DFT results

formula & symmetry & theory & net spin magnetic moment including spin–orbit interaction [μB per formula unit] \\
\hline
TlIrTeO6 & Imma & r²SCAN & 0.07 \\